DFT results

Formula	Space group	System	Method	Remark	Result
α-Al2O3	R-3c	defect pair of the hydrogen interstitial and chlorine replacing oxygen, charge state 0	DFT (r2SCAN)	-	q_Bader(Al) for one atom 0.8 Å from the defect center 2.47 e; average Bader charge of 2 O atoms 1.6 Å from the defect center -1.67 e; q_Bader(O) for one atom 2.4 Å from the defect center -1.67 e; q_Bader(Al) for one atom 2.5 Å from the defect center 2.49 e; average Bader charge of 2 O atoms 2.6 Å from the defect center -1.67 e; q_Bader(O) for one atom 2.7 Å from the defect center -1.65 e
AlN(10-10) with one OH adsorbed at each top-layer Al site and one H at each top-layer N site	-	surface Al atom (bonded to 4 N; 2.6 Å below the surface's top heavy atom; one of 6 alike)	r²SCAN on r²SCAN+rVV10 geometries	the surface is metastable, as it has a lower form	ground-state Bader charge of Al 2.41 e; Bader charge of Al with the core hole (hole charge included) 2.72 e